{"compound": "tetragonal TaNiGe", "space_group": "P4/nmm", "method": "LDA", "density of states within about 0.2 eV of the Fermi level [states/eV per atom]": 0.761, "energy relative to the Pnma structure [meV/atom]": 62.90}